First-principles data

With PET-OMat-S (machine-learned potential), we obtain for Ir3PtSn4 in R3, rhombohedral an atomic volume of 18.7 Å3/atom.
With DFT (PBEsol), we obtain for Si2VZr in P21/m, monoclinic an atomic volume of 15.2 Å3/atom.